crystal  case  method  remark  Arrhenius activation energy for desorption of the gaseous product at 250 °C [eV]  log10 k_des (k_des in s⁻¹) for the gaseous product at 250 °C
amorphous HfO2 with 6.7 OH/nm²  reaction O-H* + Mo(NMe2)4 → O-Mo(NMe2)3* + HNMe2 (Mo(NMe2)4 = tetrakis(dimethylamido)molybdenum), surface cell area 1.19 nm², p = 10 Pa  transition-state theory on HSE06-D3(BJ)//r²SCAN+rVV10  not checked against measurements; one patch of a glass that a learned potential made; the path was followed in a higher electronic state  0.58  12.6